DFT results

At the r²SCAN+rVV10 with HSE06 band edges level, I_{Te} in sulvanite NbCu3Te4 (P-43m, #215) (remark: further charges may be stable) shows a (0/+) defect level above the top of the valence band of 1.07 eV and a (0/+) defect level below the bottom of the conduction band of 0.45 eV.
According to r²SCAN, a self-localized hole in tetragonal MoMgSr2O6 (I4/m, #87) has a polaron binding energy of 0.55 eV, an Et − Ev of 1.76 eV, a distortion energy E_dist of 1.21 eV and a hopping activation energy Ea of 0.31 eV.
According to r²SCAN with HSE06 band edges, H_{i} in orthorhombic CdNaAs (Pnma, #62) (in the growth limit that most favours this defect) has a ΔHf (EF = E_VBM + Eg/2) of 0.98 eV.
At the HSE06 level, monoclinic Pd2BaS4(201) (P2_1/m, #11) (outermost layer S (out of 3 S), subsurface S, 2 S (out of 3 S) and BaPd, from the bulk band edges) shows an ionisation energy of 5.64 eV.
At the r²SCAN with HSE06 band edges level, N_{S} in tetragonal AlCd2AgS4 (I-42m, #121) shows a number of unpaired electrons in the +2 charge state of 1, a number of unpaired electrons in the +1 charge state of 0.00, a number of unpaired electrons in the 0 charge state of 1 and a number of unpaired electrons in the -1 charge state of 0.00.
At the r²SCAN with HSE06 band edges level, Sr_{K} in scheelite-type KIO4 (reservoirs: phases into which the host would decompose) (remark: further charges may be stable) shows a ΔHf (EF = E_VBM + Eg/2) of -0.50 eV.
According to r²SCAN, a (110)-oriented surface of sanmartinite (WZnO4) (outermost layer O, subsurface O, from the bulk band edges) has an ionisation energy of 8.75 eV.
According to r²SCAN with HSE06 band edges, H_{i} in monoclinic Ca4SrP8 (C2/m, #12) (in the growth limit that most favours this defect) (remark: further charges may be stable) has a ΔHf (EF = E_VBM + Eg/2) of 1.12 eV.
According to r²SCAN+rVV10 with HSE06 band edges, Ni_{Mo} in MoO3-II (P2_1/m, #11) has a zero-phonon line for electron capture in charge state +1 of 2.11 eV, a Franck-Condon shift dFC for capture of an electron by a center of charge +1 of 0.66 eV, an average phonon energy ⟨ħω⟩ for electron trapping at a defect of charge +1 of 88 meV, a lower bound on the electron–phonon coupling strength (Huang–Rhys S) for electron capture at defect charge +1 of 7.5, a classical ΔEb for nonradiative electron capture at charge +1 of 0.80 eV and an emission peak energy for radiative electron capture in charge state +1 of 1.45 eV.
According to HSE06, β-V2Zn2O7(110) (outermost layer O, subsurface O and Zn, from the bulk band edges) has an ionisation energy of 8.30 eV.
According to HSE06, In vacancy in Zn3In2Se6 (R3) (site 3a at 0 0 0.5) (remark: further charges may be stable) has a (+/2+) defect level above the top of the valence band of 0.38 eV, a (+/2+) defect level below the bottom of the conduction band of 1.50 eV, a (-/+) defect level above the top of the valence band of 0.64 eV, a (-/+) defect level below the bottom of the conduction band of 1.24 eV, a (2-/-) defect level above the top of the valence band of 1.35 eV and a (2-/-) defect level below the bottom of the conduction band of 0.53 eV.
At the HSE06 level, interstitial H in CdZn4Se4S (Imm2) shows a (-/+) defect level above the top of the valence band of 1.88 eV and a (-/+) defect level below the bottom of the conduction band of 0.42 eV.
According to r²SCAN+rVV10, LiCe2Br6 (C2/m) has a ΔE_hull of 65 meV per atom, an E_coh of 4.10 eV atom⁻¹ and a mass density of 4.59 g/cm3.
According to r²SCAN, a statistically disordered mixed crystal of RuxCo1−xSi (x = 0.25) (P2_13, #198) (remark: Its Co was calculated without spin, though such an ion may have a moment. In our three tests the state with spin was the lower, so these values may be a wrong state's) has a mean nearest-neighbour Ru–Ru distance of 2.82 Å, a mean Ru–Co NN distance of 2.77 Å, a mean Ru–Si NN distance of 2.45 Å, a mean nearest-neighbour Co–Co distance of 2.73 Å and a mean Co–Si NN distance of 2.39 Å.
According to r²SCAN with HSE06 band edges, C on N's site in InAlN2 (Pmc21) (site 2a at 0 0.19 0.59) has a number of unpaired electrons in the 0 charge state of 1 and a number of unpaired electrons in the -1 charge state of 0.00.
At the r²SCAN+rVV10 with HSE06 band edges level, P_{S} in high-temperature GeS2 (Wyck. 4e, frac. coords 0.07 0.17 0.6, defect's lowest-energy growth limit) shows a ΔHf (EF = E_VBM + Eg/2) of 1.30 eV.